Compound; Symmetry; System; Theory; Remark; Result
AlN; Fm-3m; (110) surface, 4.3 Å film; PBE+D3(BJ); -; γ_surf 4.1 J/m²
aluminum indium gallium arsenide AlIn2Ga3As6; #157; -; HSE06+D4; doubtful: it includes the strain energy of another functional's geometry; enthalpy of mixing ΔH_mix from the P3m1 end members InGaAs2 and AlGaAs2 -5.157 meV/atom
HfPt2S5Te; #8; -; PBE+D3(BJ); -; average volume per atom 21 Å³/atom
dicobalt carbide; #58; (100) slab, 4.3 Å thick layer; LDA; doubtful: it includes the strain energy of another functional's geometry; γ_surf 3.0 J/m²